Crystal  Symmetry  Functional  Result
tetragonal Rb$_2$MgSnS$_4$  No. 82  r2SCAN+rVV10  mean Bader charge (Rb) 0.82 e; mean Bader charge (Mg) 1.67 e; mean Bader charge (Sn) 1.60 e; mean Bader charge (S) -1.23 e
LaAs5  P21/m  r²SCAN  mean Bader charge (La) 1.72 e; mean Bader charge (As) -0.34 e
CaNb2O6  Pbam  r²SCAN  mean Bader charge (Ca) 1.68 e; mean Bader charge (Nb) 2.86 e; mean Bader charge (O) -1.23 e
rhombohedral MgNiGa$_6$  No. 166  r²SCAN  mean Bader charge (Mg) 1.59 e; mean Bader charge (Ni) -0.70 e; mean Bader charge (Ga) -0.15 e